Task: estimate the DFT (r2SCAN) result for Lu2Co2Pb in Cmmm.
Answer: number of 6s electrons per lead atom in filled states 1.5, occupied Pb 6s band center relative to the Fermi level -9.05 eV, number of 6p electrons per lead atom in filled states 3.0 and occupied Pb 6p band center relative to the Fermi level -2.50 eV

Task: estimate the DFT (r2SCAN) result for AgInW₂O₈ in C2/c.
Answer: number of 5d electrons per tungsten atom in filled states 3.0, occupied W 5d band center relative to the valence band maximum -5.28 eV, number of 2p electrons per oxygen atom in filled states 4.8 and occupied O 2p band center relative to the valence band maximum -3.71 eV

Task: estimate the DFT (r2SCAN) result for La₂FePtSi₄ in Amm2.
Answer: number of 5d electrons per platinum atom in filled states 8.9, occupied Pt 5d band center relative to the Fermi level -4.28 eV, number of 3p electrons per silicon atom in filled states 2.9 and occupied Si 3p band center relative to the Fermi level -3.61 eV

Task: estimate the DFT (r2SCAN) result for Zr₄NiBi₂ in I4/mcm.
Answer: number of 6p electrons per bismuth atom in filled states 3.6 and occupied Bi 6p band center relative to the Fermi level -2.89 eV

Q: What does DFT (r2SCAN) give for LiZrPt in Cmcm?
A: The number of 4d electrons per zirconium atom in filled states is 3.0, the occupied Zr 4d band center relative to the Fermi level is -2.47 eV, the number of 5d electrons per platinum atom in filled states is 8.9 and the occupied Pt 5d band center relative to the Fermi level is -4.02 eV.

Q: What does DFT (r2SCAN) give for cubic VFeSb?
A: The number of 5p electrons per antimony atom in filled states is 3.8 and the occupied Sb 5p band center relative to the Fermi level is -4.02 eV.

Task: estimate the DFT (r2SCAN) result for La₃RhIn₂Al₃ in P-62m.
Answer: number of 5d electrons per lanthanum atom in filled states 2.2, occupied La 5d band center relative to the Fermi level -1.92 eV, number of 4f electrons per lanthanum atom in filled states 0.1, occupied La 4f band center relative to the Fermi level -1.54 eV, number of 4d electrons per rhodium atom in filled states 8.3 and occupied Rh 4d band center relative to the Fermi level -2.52 eV

Q: What does DFT (r2SCAN) give for Fe₅Ni₃ in Fmmm?
A: The number of 3d electrons per iron atom in filled states is 6.7, the occupied Fe 3d band center relative to the Fermi level is -2.88 eV, the number of 3d electrons per nickel atom in filled states is 8.8 and the occupied Ni 3d band center relative to the Fermi level is -2.31 eV.

Task: estimate the r2SCAN+rVV10 result for KCeCl₅ in C2/c.
Answer: number of 3p electrons per potassium atom in filled states 6.0, occupied K 3p band center relative to the valence band maximum -11.32 eV, number of 5d electrons per cerium atom in filled states 2.0, number of 4f electrons per cerium atom in filled states 1.0, occupied Ce 4f band center relative to the valence band maximum -0.76 eV and number of 3p electrons per chlorine atom in filled states 5.4

Q: What does r2SCAN+U give for Ba₂CuZnFe₂F₁₄ in C2/c?
A: The number of 3d electrons per iron atom in filled states is 5.5, the occupied Fe 3d band center relative to the valence band maximum is -5.54 eV, the number of 2p electrons per fluorine atom in filled states is 5.7 and the occupied F 2p band center relative to the valence band maximum is -2.67 eV.

Task: estimate the DFT (r2SCAN) result for triple perovskite LiBa₃Os₂O₉.
Answer: number of 5p electrons per barium atom in filled states 5.9, occupied Ba 5p band center relative to the Fermi level -11.94 eV, number of 5d electrons per osmium atom in filled states 5.2, occupied Os 5d band center relative to the Fermi level -5.19 eV, number of 2p electrons per oxygen atom in filled states 5.0 and occupied O 2p band center relative to the Fermi level -3.67 eV

Q: What does DFT (r2SCAN) give for Ba2Pd4GeSb3 in P-4m2?
A: The number of 5p electrons per barium atom in filled states is 6.0, the occupied Ba 5p band center relative to the Fermi level is -13.34 eV, the number of 4d electrons per palladium atom in filled states is 9.4, the occupied Pd 4d band center relative to the Fermi level is -3.14 eV, the number of 4s electrons per germanium atom in filled states is 1.7 and the occupied Ge 4s band center relative to the Fermi level is -8.01 eV.

Task: estimate the DFT (r2SCAN) result for La₂Ir₃PdAl₄ in P-4m2.
Answer: number of 4d electrons per palladium atom in filled states 9.3, occupied Pd 4d band center relative to the Fermi level -3.97 eV, number of 3p electrons per aluminum atom in filled states 2.0 and occupied Al 3p band center relative to the Fermi level -3.36 eV

Task: estimate the DFT (r2SCAN) result for Zr₆RhBi in Pm-3.
Answer: number of 4d electrons per zirconium atom in filled states 3.1, occupied Zr 4d band center relative to the Fermi level -1.38 eV, number of 4d electrons per rhodium atom in filled states 8.2, occupied Rh 4d band center relative to the Fermi level -2.31 eV, number of 6s electrons per bismuth atom in filled states 1.6 and occupied Bi 6s band center relative to the Fermi level -11.93 eV

Task: estimate the r2SCAN+U result for KPuO₃ in Pm-3m.
Answer: number of 3p electrons per potassium atom in filled states 5.9, occupied K 3p band center relative to the valence band maximum -12.07 eV, number of 6d electrons per plutonium atom in filled states 1.5, occupied Pu 6d band center relative to the valence band maximum -3.10 eV, number of 5f electrons per plutonium atom in filled states 4.6 and occupied Pu 5f band center relative to the valence band maximum -1.85 eV

Q: What does r2SCAN+U give for TiNbO₄ in I4₁md?
A: The number of 3d electrons per titanium atom in filled states is 2.1, the occupied Ti 3d band center relative to the valence band maximum is -3.33 eV, the number of 4d electrons per niobium atom in filled states is 2.5, the occupied Nb 4d band center relative to the valence band maximum is -6.18 eV, the number of 2p electrons per oxygen atom in filled states is 4.9 and the occupied O 2p band center relative to the valence band maximum is -4.83 eV.

Task: estimate the DFT (r2SCAN) result for KLi₂Bi₃S₆ in C2/m.
Answer: number of 3p electrons per potassium atom in filled states 6.0, occupied K 3p band center relative to the valence band maximum -13.00 eV, number of 6s electrons per bismuth atom in filled states 2.0, occupied Bi 6s band center relative to the valence band maximum -9.84 eV, number of 6p electrons per bismuth atom in filled states 2.2 and number of 3p electrons per sulfur atom in filled states 4.9

Task: estimate the DFT (r2SCAN) result for Ba2Ni4Ga3Sn in P-4m2.
Answer: number of 4p electrons per gallium atom in filled states 2.5, occupied Ga 4p band center relative to the Fermi level -2.44 eV, number of 5s electrons per tin atom in filled states 1.5, occupied Sn 5s band center relative to the Fermi level -7.43 eV, number of 5p electrons per tin atom in filled states 3.0 and occupied Sn 5p band center relative to the Fermi level -2.94 eV

Task: estimate the DFT (r2SCAN) result for Sc₃Zr₂Zn₃ in Immm.
Answer: number of 3d electrons per scandium atom in filled states 2.1, occupied Sc 3d band center relative to the Fermi level -1.49 eV, number of 4d electrons per zirconium atom in filled states 3.3, occupied Zr 4d band center relative to the Fermi level -1.55 eV, number of 3d electrons per zinc atom in filled states 9.9 and occupied Zn 3d band center relative to the Fermi level -7.27 eV

Q: What does r2SCAN+U give for MnRhIrO₆ in P-31c?
A: The number of 3d electrons per manganese atom in filled states is 4.9, the occupied Mn 3d band center relative to the Fermi level is -3.74 eV, the number of 4d electrons per rhodium atom in filled states is 7.0, the occupied Rh 4d band center relative to the Fermi level is -3.48 eV, the number of 5d electrons per iridium atom in filled states is 6.3 and the occupied Ir 5d band center relative to the Fermi level is -4.54 eV.

Task: estimate the r2SCAN+U+rVV10 result for C12H18Co3N4O18 in P-1.
Answer: number of 2p electrons per carbon atom in filled states 2.1, occupied C 2p band center relative to the valence band maximum -5.86 eV, number of 2p electrons per oxygen atom in filled states 4.9 and occupied O 2p band center relative to the valence band maximum -4.13 eV

Task: estimate the r2SCAN+U result for NpAmO₃ in Pnma.
Answer: number of 6d electrons per neptunium atom in filled states 1.4, occupied Np 6d band center relative to the valence band maximum -5.64 eV, number of 5f electrons per neptunium atom in filled states 3.8, occupied Np 5f band center relative to the valence band maximum -2.24 eV, number of 6d electrons per americium atom in filled states 1.0 and occupied Am 6d band center relative to the valence band maximum -5.07 eV

Q: What does DFT (r2SCAN) give for Na₅CuO₄ in P4/nmm?
A: The number of 3d electrons per copper atom in filled states is 9.0, the occupied Cu 3d band center relative to the valence band maximum is -3.63 eV, the number of 2p electrons per oxygen atom in filled states is 5.2 and the occupied O 2p band center relative to the valence band maximum is -1.90 eV.

Task: estimate the r2SCAN+U result for EuMn(CO₃)₂ in R-3.
Answer: number of 5d electrons per europium atom in filled states 0.7, occupied Eu 5d band center relative to the valence band maximum -7.53 eV, number of 4f electrons per europium atom in filled states 7.0, occupied Eu 4f band center relative to the valence band maximum -0.07 eV, number of 3d electrons per manganese atom in filled states 5.1 and occupied Mn 3d band center relative to the valence band maximum -5.23 eV

Q: What does DFT (r2SCAN) give for VCo₅Ni₆ in Immm?
A: The number of 3d electrons per vanadium atom in filled states is 4.0, the occupied V 3d band center relative to the Fermi level is -2.71 eV, the number of 3d electrons per cobalt atom in filled states is 7.7, the occupied Co 3d band center relative to the Fermi level is -2.97 eV, the number of 3d electrons per nickel atom in filled states is 8.8 and the occupied Ni 3d band center relative to the Fermi level is -2.43 eV.

Q: What does r2SCAN+rVV10 give for Sr₂AsI in R-3m?
A: The number of 4s electrons per arsenic atom in filled states is 1.8, the occupied As 4s band center relative to the valence band maximum is -8.67 eV, the number of 4p electrons per arsenic atom in filled states is 5.0, the occupied As 4p band center relative to the valence band maximum is -0.56 eV, the number of 5p electrons per iodine atom in filled states is 5.7 and the occupied I 5p band center relative to the valence band maximum is -3.75 eV.

Task: estimate the DFT (r2SCAN) result for Sc₄MgPd₃ in P4/mmm.
Answer: number of 3d electrons per scandium atom in filled states 1.8, occupied Sc 3d band center relative to the Fermi level -1.94 eV, number of 4d electrons per palladium atom in filled states 9.3 and occupied Pd 4d band center relative to the Fermi level -3.59 eV

Task: estimate the DFT (r2SCAN) result for PbPu(AsO₄)₂ in C2/m.
Answer: number of 2p electrons per oxygen atom in filled states 4.9 and occupied O 2p band center relative to the valence band maximum -3.08 eV

Task: estimate the DFT (r2SCAN) result for KEu₂TaO₆ in C2/m.
Answer: number of 5d electrons per tantalum atom in filled states 2.4, occupied Ta 5d band center relative to the valence band maximum -3.99 eV, number of 2p electrons per oxygen atom in filled states 4.9 and occupied O 2p band center relative to the valence band maximum -2.56 eV

Q: What does r2SCAN+rVV10 give for Na₂SbBr₅ in C2?
A: The number of 5s electrons per antimony atom in filled states is 1.9, the occupied Sb 5s band center relative to the valence band maximum is -7.71 eV, the number of 5p electrons per antimony atom in filled states is 2.2, the number of 4p electrons per bromine atom in filled states is 5.5 and the occupied Br 4p band center relative to the valence band maximum is -1.88 eV.

Task: estimate the DFT (r2SCAN) result for Y₃AgAl₂ in P4/mmm.
Answer: number of 4d electrons per yttrium atom in filled states 2.2, occupied Y 4d band center relative to the Fermi level -1.94 eV, number of 4d electrons per silver atom in filled states 9.7, occupied Ag 4d band center relative to the Fermi level -5.18 eV, number of 3p electrons per aluminum atom in filled states 2.3 and occupied Al 3p band center relative to the Fermi level -2.03 eV

Q: What does DFT (r2SCAN) give for Fe₄Ir₁₅Pd in P4/mmm?
A: The number of 3d electrons per iron atom in filled states is 6.5, the occupied Fe 3d band center relative to the Fermi level is -3.53 eV, the number of 5d electrons per iridium atom in filled states is 7.9, the occupied Ir 5d band center relative to the Fermi level is -3.50 eV, the number of 4d electrons per palladium atom in filled states is 9.1 and the occupied Pd 4d band center relative to the Fermi level is -4.03 eV.